Computed values

compound	system	functional	remark	result
β-Si$_{3}$N$_{4}$(0001) substrate with 6.0 OH sites/nm² and 6.0 NH sites/nm²	ordered monolayer of the aminosilane C16H21NSi (O-H* + R-SiMe2(NMe2) → O-SiMe2R* + HNMe2, R = biphenyl-4-yl), grafting density 2 molecules/nm², 1 per simulation cell	rev-vdW-DF2	this kind of calculation missed its lab check; such changes were mostly too negative	ΔΦ (vacuum level shift, no band bending) -1.20 eV
pristine Ta(110)	ordered monolayer of the carboxylic acid C13H26O2 (R-COOH → RCOO* + ½ H2, R = dodecyl), grafting density 4.35 molecules/nm², 1 per simulation cell	optB88-vdW on rev-vdW-DF2 geometries	this kind of calculation missed its lab check; such changes were mostly too negative; noisy by about 0.05 eV; a carboxylate has bent over, and binds through its carbon too	work-function modification Δϕ due to the coating -1.59 eV